Simulation summary

Task: estimate the r2SCAN meta-GGA result for CrNi2Ga2 (space group Pm).
Answer: largest atomic magnetic moment 2.66 Bohr magnetons, magnetic polarization J 0.00 T and unsigned degree of spin polarisation at E_F 4 %

Q: What does DFT (PBEsol) give for Mo7ReSi16 (space group P4/mmm)?
A: The calculated density is 6.85 g/cm3, the formation energy with respect to competing phases is 3 meV atom⁻¹ and the density of states at the Fermi energy is 0.16 per eV per atom.

Q: What does r2SCAN meta-GGA give for Sr2NiRh2 (space group P-3m1)?
A: The V/N is 28 Å3/atom.

Task: estimate the r2SCAN meta-GGA result for K3MoCr2H12 (space group C2/m).
Answer: E_form -0.1 eV per atom